Computed values

According to PBEsol on HSE06 geometries, interstitial Fe in diamond-cubic Ge in Fd-3m (at the measured lattice, charge +1, spin 3/2, about C3v symmetry, nucleus: Ge with 4 Ge at 2.43 to 2.44 Å, 4.99 Å from the atom with the most spin) (remark: the isotropic part lacks core polarization) has an isotropic ⁷³Ge hyperfine coupling a of -0.89 MHz and an axial ⁷³Ge hyperfine coupling b (A∥ = a + 2b) of -0.68 MHz.